First-principles data

According to GGA-PBEsol, Nb₅Mn [P4/mmm, #123] has a volume of 16.3 Å³/atom. At the PET-OMat-S (machine-learned potential) level, Ag₅Sn [C2/m, #12] shows a volume of 18.8 Å³/atom. According to HISS+SOC, Ti3FeRu5Si3 [Imm2] has a volume of 12.7 Å³/atom. According to HSE06, Hf₂Zr₄PtAu₃Ni₂Al₆ [Cm, #8] has a volume of 17.4 Å³/atom. According to GGA-PBEsol, Na₂MgSnSe₄ [I4̄, #82] has a volume of 28.7 Å³/atom. According to r²SCAN, BaAl2S4 [P4/nbm] has a volume of 25.7 Å³/atom. At the BEEF-vdW level, CdZrBi [P4/nmm, #129] shows a volume of 26.2 Å³/atom. At the r²SCAN level, SrIn2Bi [Pmmn] shows a volume of 32.2 Å³/atom. According to r²SCAN, Ag₂AlBS₄ [C2, #5] has a volume of 18.6 Å³/atom. According to EAM (force field), Fe₅Pt₄Pd [P4/mmm, #123] has a volume of 12.9 Å³/atom. At the GGA-PBEsol level, TaVN [Cm, #8] shows a volume of 11.8 Å³/atom. At the GGA-PBEsol level, NbPt₃Al₂ [P4/mmm, #123] shows a volume of 14.8 Å³/atom. At the GGA-PBEsol level, ScFeCo₂C [P4/mmm, #123] shows a volume of 10.7 Å³/atom. According to r²SCAN, WPt2Al4 [C2/m] has a volume of 15.6 Å³/atom. According to r²SCAN, SrLaZn₂Si₂ [P3̄m1, #164] has a volume of 23.2 Å³/atom. According to optB88-vdW, Hf2IrRhAs2 [P-4m2] has a volume of 19.2 Å³/atom. According to HSE06, aluminum sulfide [C2/m, #12] has a volume of 18.8 Å³/atom. According to PET-OMat-S (machine-learned potential), Pt₄Ni₃PdGe₄ [I4̄2m, #121] has a volume of 14.4 Å³/atom. According to SevenNet-l3i5 (machine-learned potential), Hf₃Mn₂Pd [P4/mmm, #123] has a volume of 16.8 Å³/atom. According to r²SCAN, NbPt₈ [I4/mmm, #139] has a volume of 15.4 Å³/atom. According to r²SCAN, K₃InBr₄ [I4/mmm, #139] has a volume of 36.2 Å³/atom. At the SevenNet-l3i5 (machine-learned potential) level, MnCoPd2Ni8 [P-1] shows a volume of 11.8 Å³/atom. At the r²SCAN level, Nb₅Mo [Cmmm, #65] shows a volume of 17.5 Å³/atom. At the MACE-MPA-0 (machine-learned potential) level, Pd₂Pt₂SiGe [Imma, #74] shows a volume of 15.8 Å³/atom. At the r²SCAN level, Ti4WCo3 [P4/mmm] shows a volume of 13.7 Å³/atom. At the r²SCAN level, Ba₂Sc₂O₂Te₃ [C2/m, #12] shows a volume of 27.0 Å³/atom. At the PET-OMat-S (machine-learned potential) level, HfZr₃Sb₂P₂ [P3m1, #156] shows a volume of 21.2 Å³/atom. At the r²SCAN level, SrCa₂Cu₃O₆ [C2/m, #12] shows a volume of 12.2 Å³/atom. According to rVV10, W₂SeTe₃ [Cm, #8] has a volume of 25.4 Å³/atom. According to SCAN+rVV10, ScAl₃Te₆ [R3, #146] has a volume of 27.6 Å³/atom. According to PET-MAD-S 1.6 (machine-learned potential), Pt4ZnAl3 [I4/mmm] has a volume of 14.4 Å³/atom. According to r²SCAN, CoPt₇ [Fm3̄m, #225] has a volume of 14.9 Å³/atom.